Calculated properties

Crystal & Case & Functional & Remark & Lowest harmonic frequency in the band [cm-1] & max. harmonic freq. in the band [cm-1] \\
\hline
α-cristobalite SiO2(101) slab bearing 4.9 single silanols (≡Si-OH) per square nanometer of surface & band of the rock of CH3 bonded to N (mixed with the antisymmetric N-C stretch of CH3 bonded to N; the lower in wavenumber of 2 such; 10 modes per cell) at the reacting site after the step Al-O-H* + Hf(NMe2)4 → Al-O-Hf(NMe2)3* + HNMe2 (earlier: AlMe3 monomer binds at O-H and loses Me as CH4, then H2O replaces the grafted group's Me with OH, releasing CH4 (twice)), A_cell = 1.6 nm² & r²SCAN+rVV10 & such values missed their lab check in r2SCAN+rVV10; the product may have lower forms & 1064 & 1151 \\